Simulation summary

crystal  space group  case  method  remark  result
WRuNi2  I4/mmm  (100) surface, 7.3 Å film  WC  -  electronic DOS in a window of about ±0.2 eV centered on the Fermi energy 1.072 states/eV per atom
Y$_{4}$CN  Imma  (110) surface plane, 5.0 Å film  r2SCAN+rVV10+SOC  -  electronic DOS in a window of about ±0.2 eV centered on the Fermi energy 0.721 states/eV per atom
Sr$_{5}$Au$_{4}$Ge (strontium gold germanide)  P4/mmm  -  mTASK  -  electronic DOS in a window of about ±0.2 eV centered on the Fermi energy 0.567 states/eV per atom
ordered Ta$_{2}$W$_{0.5}$Mo$_{0.5}$  P4/mmm  (110) surface plane, 4.5 Å film  DFT (LDA)  doubtful  electronic DOS in a window of about ±0.2 eV centered on the Fermi energy 1.308 states/eV per atom
intermetallic CaMg$_{4}$Au$_{2}$  P4$_{2}$/mnm  (001) surface plane, 11.1 Å film  vdW-DF-cx  doubtful  electronic DOS in a window of about ±0.2 eV centered on the Fermi energy 0.454 states/eV per atom
intermetallic SrSc$_{4}$Zn$_{5}$  -  thin (110)-oriented layer, about 7 Å thick (on the ordered crystal's own axes)  DFT-HSE06  -  electronic DOS in a window of about ±0.2 eV centered on the Fermi energy 0.590 states/eV per atom
intermetallic VMn$_{5}$Ga$_{4}$  P4/mmm  (110) surface plane, 8.0 Å film  DFT (LDA)  doubtful  electronic DOS in a window of about ±0.2 eV centered on the Fermi energy 0.850 states/eV per atom; spin polarisation in the vicinity of the Fermi level -25.88 %; highest spin magnetic moment among all atomic sites 2.978 Bohr magnetons
intermetallic ScZr$_{2}$In$_{3}$  Cmmm  (010) surface plane, 13.3 Å film  DFT-HSE06  -  electronic DOS in a window of about ±0.2 eV centered on the Fermi energy 0.870 states/eV per atom
intermetallic Hf$_{2}$Sn  I4/mmm  -  DFT-PBEsol  -  electronic DOS in a window of about ±0.2 eV centered on the Fermi energy 0.504 states/eV per atom; average Fermi velocity 3.319 10⁵ m/s
TaIrSi  Pnma  (110) surface, 9.7 Å film  DFT-HSE06  -  electronic DOS in a window of about ±0.2 eV centered on the Fermi energy 0.377 states/eV per atom
Ag$_{2}$CdSiSe$_{2}$Te$_{2}$  Fmm2  -  DFT (LDA)  -  electronic DOS in a window of about ±0.2 eV centered on the Fermi energy 0.057 states/eV per atom
intermetallic ScFeAl$_{2}$  P4/mmm  (110) surface plane, 4.1 Å film  DFT-PBEsol  -  electronic DOS in a window of about ±0.2 eV centered on the Fermi energy 0.989 states/eV per atom; highest spin magnetic moment among all atomic sites 2.081 Bohr magnetons
intermetallic Mg$_{4}$RhNi  P4/mmm  (110) surface plane, 6.6 Å film  TM  doubtful  electronic DOS in a window of about ±0.2 eV centered on the Fermi energy 0.625 states/eV per atom
intermetallic NbRhAl$_{2}$  -  thin (110)-oriented layer, about 8 Å thick (on the ordered crystal's own axes), with Co for the outermost Al  DFT-HSE06  -  electronic DOS in a window of about ±0.2 eV centered on the Fermi energy 0.450 states/eV per atom; spin polarisation in the vicinity of the Fermi level 20.04 %; highest spin magnetic moment among all atomic sites 1.950 Bohr magnetons
intermetallic Ag$_{2}$Al$_{3}$  R$\bar{3}$m  (10$\bar{1}$1) surface plane, 10.2 Å film  OFR2  -  electronic DOS in a window of about ±0.2 eV centered on the Fermi energy 0.295 states/eV per atom
Ti$_{2}$N (titanium nitride)  P$\bar{3}$1m  (10$\bar{1}$0) surface plane, 11.8 Å film  r2SCAN+D3(BJ)  -  electronic DOS in a window of about ±0.2 eV centered on the Fermi energy 0.704 states/eV per atom